| Formula | Space group | Method | Result | experimental value |
|---|---|---|---|---|
| RhLi<sub>3</sub>H<sub>4</sub> | Cmcm | r2SCAN | D<sub>calc</sub> 2.90 g/cc; energy relative to competing phases -15 meV atom⁻¹; cohesive energy per atom 2.91 eV atom⁻¹ | - |
| TaZrSi | Pnma | r2SCAN | D<sub>calc</sub> 9.27 g/cc; energy relative to competing phases -44 meV atom⁻¹; cohesive energy per atom 6.89 eV atom⁻¹; electronic DOS g(E<sub>F</sub>) 0.53 per eV per atom | - |
| sodium bismuthate | Pnma | r²SCAN+rVV10 | D<sub>calc</sub> 7.29 g/cc; energy relative to competing phases 21 meV atom⁻¹; cohesive energy per atom 3.75 eV atom⁻¹ | NaBiO3 (R-3): density = 6.5 g/cm³ (given as relative density) |
| Ba4Hf3O10 | I4/mmm | r²SCAN+rVV10 | D<sub>calc</sub> 7.94 g/cc; energy relative to competing phases 0 meV atom⁻¹; cohesive energy per atom 7.01 eV atom⁻¹ | - |
| copper magnesium tin selenide | I-42m | r²SCAN+rVV10 | D<sub>calc</sub> 5.13 g/cc; energy relative to competing phases 29 meV atom⁻¹; cohesive energy per atom 3.65 eV atom⁻¹ | density = 5.197 g/cm³ (tetragonal, polycrystal, calculated from X-ray cell) |
| AlNi<sub>3</sub>O<sub>6</sub> | R3 | r²SCAN+U | D<sub>calc</sub> 5.51 g/cc; energy relative to competing phases 74 meV atom⁻¹; electronic DOS g(E<sub>F</sub>) 0.36 per eV per atom | - |